Calculated properties

Ga2Al2NSb3 in R3m by HSE06 -> density of states within about 0.2 eV of the Fermi level 0.097 states/eV per atom
Mo3Rh in Pm-3n, on the lattice of Nb3Rh by AM05 -> density of states within about 0.2 eV of the Fermi level 1.508 states/eV per atom
monoclinic V<sub>4</sub>Rh in C2/m, No. 12 by BEEF-vdW -> density of states within about 0.2 eV of the Fermi level 0.923 states/eV per atom
NiAl4Si in P4/mmm by r²SCAN -> density of states within about 0.2 eV of the Fermi level 0.274 states/eV per atom
tetragonal Au<sub>2</sub>AgZn in P4/mmm, No. 123 by PBEsol+SOC -> density of states within about 0.2 eV of the Fermi level 0.283 states/eV per atom
TiNbTa4 in F-43m by MS1 -> density of states within about 0.2 eV of the Fermi level 1.558 states/eV per atom
tetragonal WPtAg in P4/nmm, No. 129, under biaxial strain of -1.2% in the (001) plane by TM -> density of states within about 0.2 eV of the Fermi level 0.440 states/eV per atom, energy relative to the unstrained cell 6.328 meV/atom, mean in-plane stress, positive in tension -5.153 GPa
tetragonal VCrNi<sub>8</sub> in P4/m, No. 83, under biaxial strain of +2.4% in the (001) plane by r²SCAN -> density of states within about 0.2 eV of the Fermi level 1.197 states/eV per atom, energy relative to the unstrained cell 8.673 meV/atom, mean in-plane stress, positive in tension 5.153 GPa